Simulation summary

We ran PBE on Sr3Ir4Sb4 (No. 217) and found that its density is 9.14 g/cm³, its energy above competing phases is 126 meV/atom, its cohesive energy is 4.55 eV/atom and its states at Fermi level is 1.16 per eV per atom. When Mg3ScO3N (No. 123) is calculated with DD-r²SCANH, the theoretical band gap is 2.81 eV. We ran HSE06 on CsRbCl2 (Fm-3m) and found that its theoretical least direct gap is 6.59 eV. We ran r²SCAN+rVV10 on KB3O5 (C2) and found that its theoretical band gap is 5.90 eV.